First-principles data

Crystal & Symmetry & Functional & Formation energy from the elements [eV per atom] \\
\hline
CdZn3O4 & Cm & r²SCAN & -1.5 \\